{"formula": "the aqueous cleavage of the Si-O bond of SiF3-OSiH3 (a cluster model of SiO2) by OH⁻", "case": "2 further explicit waters, etchant at 1 mol/L, associative path", "xc": "r²SCAN-D4/SMD//B3LYP-D4", "remark": "this method missed its lab check; no saddle was found, so a constrained structure stands in for it", "ΔG‡(TS1) vs. separated reactants (Si–O formation + H transfer, 25 °C) [kJ mol⁻¹]": 28.3}
{"formula": "Ge-O bond-breaking reaction in wet etching of Ge silicate by aqueous HF (cluster model GeF3-OSi(OH)3)", "case": "3 added explicit waters, c(etchant) = 1 mol/L, along the associative path", "xc": "r²SCAN-D4/SMD//B3LYP-D4", "remark": "this method missed its lab check; no saddle was found, so a constrained structure stands in for it", "Gibbs free energy of the first transition state (Ge-O bond formation) relative to the separated reactants at 25 °C [kJ mol⁻¹]": 14.6}